First-principles data

crystal, space group, case, functional, result, experimental value
AuIr3, "R-3m, rhombohedral", -, PET-OMat-S (machine-learned potential), Hill-averaged shear modulus GH 97.82 GPa; isotropic Young's modulus in the Voigt–Reuss–Hill (VRH) scheme 260.4 GPa; ΔE relative to I4/mmm -151.8 meV per atom; Hill-averaged Poisson ratio 0.331; vL (polycrystal) 4.299 km/s; vt (polycrystal) 2.160 km/s, -
ordered Cd0.6Zn0.4S0.2Te0.8, "R3m, rhombohedral", -, Stillinger-Weber (force field), Hill-averaged shear modulus GH 21.24 GPa; isotropic Young's modulus in the Voigt–Reuss–Hill (VRH) scheme 55.75 GPa; c11 78.43 GPa; c12 36.29 GPa; c13 32.64 GPa; c33 85.86 GPa, -
cadmium telluride, "R3m, rhombohedral", -, GGA-PBEsol, Hill-averaged shear modulus GH 13.88 GPa; isotropic Young's modulus in the Voigt–Reuss–Hill (VRH) scheme 37.43 GPa; c11 61.18 GPa; c12 33.77 GPa; c13 27.86 GPa, "CdTe (F-43m): shear modulus 13.9 GPa (polycrystal), Young's modulus 36.5 GPa (polycrystal, 298 K, hot-pressed)"
NaRhS2, R-3m, -, PET-OMat-S (machine-learned potential), Hill-averaged shear modulus GH 33.64 GPa; isotropic Young's modulus in the Voigt–Reuss–Hill (VRH) scheme 86.28 GPa; c11 153.1 GPa; c12 49.16 GPa; c13 38.90 GPa; c33 74.57 GPa, -
In4P2BiSb, "Pmm2, orthorhombic", -, GGA-PBEsol, Hill-averaged shear modulus GH 21.09 GPa; isotropic Young's modulus in the Voigt–Reuss–Hill (VRH) scheme 55.44 GPa; Hill-averaged Poisson ratio 0.314; vL (polycrystal) 3.662 km/s; vt (polycrystal) 1.905 km/s; Debye temperature from elastic constants 203.3 K, -
chromium dinitride, "P6_3/mmc, hexagonal", -, GGA-PBEsol, Hill-averaged shear modulus GH 253.2 GPa; isotropic Young's modulus in the Voigt–Reuss–Hill (VRH) scheme 612.8 GPa; c11 555.2 GPa; c12 174.4 GPa; c13 168.3 GPa, -
Sc6Zn5Si, Cmmm, -, PET-MAD-S 1.6 (machine-learned potential), Hill-averaged shear modulus GH 43.40 GPa; isotropic Young's modulus in the Voigt–Reuss–Hill (VRH) scheme 109.7 GPa; Hill-averaged Poisson ratio 0.264; vL (polycrystal) 5.356 km/s; vt (polycrystal) 3.032 km/s; Debye temperature from elastic constants 380.9 K, -
Zn6Mn, "Cmmm, orthorhombic", -, MACE-MPA-0 (machine-learned potential), Hill-averaged shear modulus GH 36.67 GPa; isotropic Young's modulus in the Voigt–Reuss–Hill (VRH) scheme 93.96 GPa; highest zone-center phonon frequency of the computed cell 232.7 1/cm; Hill-averaged Poisson ratio 0.281; vL (polycrystal) 4.212 km/s; vt (polycrystal) 2.324 km/s, -
Al5C3N, "P6_3mc, hexagonal", -, r²SCAN, Hill-averaged shear modulus GH 124.7 GPa; isotropic Young's modulus in the Voigt–Reuss–Hill (VRH) scheme 303.1 GPa; c11 357.0 GPa; c12 120.0 GPa; c13 60.74 GPa, -
gallium(II) sulfide, "P-3m1, trigonal", -, rev-vdW-DF2, Hill-averaged shear modulus GH 20.97 GPa; isotropic Young's modulus in the Voigt–Reuss–Hill (VRH) scheme 51.92 GPa; c11 110.0 GPa; c12 27.21 GPa; c13 11.94 GPa, -
SiGe3C, Imm2, -, MACE-MPA-0 (machine-learned potential), Hill-averaged shear modulus GH 36.32 GPa; isotropic Young's modulus in the Voigt–Reuss–Hill (VRH) scheme 96.49 GPa; Hill-averaged Poisson ratio 0.328; empirically estimated Vickers hardness 5.485 GPa; vL (polycrystal) 5.384 km/s; vt (polycrystal) 2.722 km/s, -
NbSTe, "F-43m, cubic", in the PtSTe lattice, SevenNet-0 (machine-learned potential), Hill-averaged shear modulus GH 8.55 GPa; isotropic Young's modulus in the Voigt–Reuss–Hill (VRH) scheme 23.92 GPa; c11 50.91 GPa; c12 34.05 GPa; c44 8.62 GPa; Hill-averaged Poisson ratio 0.400, -
SnCe2LaO, "P4/mmm, tetragonal", -, SevenNet-0 (machine-learned potential), Hill-averaged shear modulus GH 21.00 GPa; isotropic Young's modulus in the Voigt–Reuss–Hill (VRH) scheme 57.17 GPa; c11 122.8 GPa; c12 44.58 GPa; c13 45.45 GPa; c33 102.7 GPa, -
MgLi2SnS4, P-42m, -, PET-OMAD-S (machine-learned potential), Hill-averaged shear modulus GH 17.66 GPa; isotropic Young's modulus in the Voigt–Reuss–Hill (VRH) scheme 46.16 GPa; c11 56.90 GPa; c12 37.49 GPa; c13 30.08 GPa; c33 51.39 GPa, -
silver dimolybdate, "P-1, triclinic", -, SevenNet-0 (machine-learned potential), Hill-averaged shear modulus GH 10.16 GPa; isotropic Young's modulus in the Voigt–Reuss–Hill (VRH) scheme 27.96 GPa; Hill-averaged Poisson ratio 0.377; vL (polycrystal) 3.107 km/s; vt (polycrystal) 1.383 km/s; Debye temperature from elastic constants 189.3 K, -
ZnMg3Cu4Pd, "Fmm2, orthorhombic", -, PET-MAD-S 1.6 (machine-learned potential), Hill-averaged shear modulus GH 35.72 GPa; isotropic Young's modulus in the Voigt–Reuss–Hill (VRH) scheme 94.11 GPa; Hill-averaged Poisson ratio 0.317; vL (polycrystal) 4.560 km/s; vt (polycrystal) 2.359 km/s; Debye temperature from elastic constants 323.6 K, -